Simulation summary

- hexagonal Al3 Ni1 Pd1 Pt1 Zr3 (space group P-6): r2SCAN density of states N(E) averaged over approximately E_F ± 0.4 eV 0.436 states/eV per atom